Computed values

Within r²SCAN, the AlMn<sub>3</sub>NaO<sub>8</sub> (010) surface (#2) is found to have a γ<sub>surf</sub> of 0.94 J m⁻².
the Nb<sub>2</sub>ZrN<sub>2</sub> (20-21) surface (#194) was studied in GGA-PBEsol, where its γ<sub>surf</sub> equals 2.44 J m⁻².
the In<sub>4</sub>Mg<sub>3</sub>Te<sub>9</sub> (11-1) surface (#5) was studied in r²SCAN+rVV10, where its γ<sub>surf</sub> equals 0.50 J m⁻².
Within r²SCAN, the AlNiCo<sub>3</sub>Si<sub>3</sub> (011) surface (#1) (without spin polarization) is found to have a γ<sub>surf</sub> of 2.26 J m⁻².
the Ni<sub>6</sub>FeB<sub>3</sub> (0001) surface (#186) was studied in GGA-PBEsol, where its γ<sub>surf</sub> equals 2.60 J m⁻².
the Ni<sub>3</sub>CaGeO<sub>8</sub> (0001) surface (#166) was studied in r²SCAN, where its γ<sub>surf</sub> equals 0.79 J m⁻².
The (102) surface of FeBi3 (Pnma) was studied in r²SCAN+rVV10, where its γ<sub>surf</sub> equals 0.36 J m⁻².
The (11-20) surface of InPa2S6 (P-3) was studied in r²SCAN+rVV10, where its γ<sub>surf</sub> equals 0.67 J m⁻².
the Rh<sub>2</sub>S<sub>3</sub> (0001) surface (#148) was studied in r²SCAN, where its γ<sub>surf</sub> equals 0.77 J m⁻².
Within r²SCAN, the Cr<sub>4</sub>CuGdS<sub>8</sub> (100) surface (#216) is found to have a γ<sub>surf</sub> of 0.51 J m⁻².
Within r²SCAN, the CoFe<sub>4</sub>Nb<sub>2</sub>Zr (10-10) surface (#160) is found to have a γ<sub>surf</sub> of 2.53 J m⁻².
The (11-23) surface of Nb2MnFe3 (P63/mmc) was studied in r²SCAN, where its γ<sub>surf</sub> equals 2.69 J m⁻².